r²SCAN gives VFeSb (F-43m) a ΔHf of -0.1 eV/atom.